Calculated properties

1. Na₂ZrTeO₆ [R3]: r²SCAN volume 13.2 Å^3/atom
2. VReSi₄ [Cmmm]: r²SCAN net magnetic moment μ 0.00 μ_B/atom
3. Cu₄Ga₃AlTe₈ [P-4], (111) slab: r²SCAN+rVV10 (remark: may be polar) surface energy per unit area 0.62 J/m2
4. Ge5As2Te8 [P-3m1], neutral Te vacancy: r²SCAN+rVV10 net magnetic moment of the vacancy supercell relative to the pristine supercell 0.00 Bohr magnetons
5. alpha-Na₂Ti₃Cl₈: r²SCAN+U D_calc 2.46 g/cc, energy relative to the most stable decomposition products 4 meV/atom
6. GaAlSb₂ [I-42d], hydrogen interstitial defect (Hᵢ): the study of a defect (r²SCAN+rVV10, against HSE06's band edges) ΔEf of the defect at midgap under optimal growth conditions for its formation 1.57 eV
7. Mg₂InN [P6₃/mmc]: r²SCAN shear modulus G 23 GPa, tensile modulus 61 GPa
8. Sc₂ZrGe₅Se [Pmmn]: r²SCAN volume 18.7 Å^3/atom